First-principles data

ωB97X-D3(BJ) predicts that gaseous PS⁺ (singlet, cation of: phosphorus monosulfide) has a d(P–S) of 1.804 angstrom.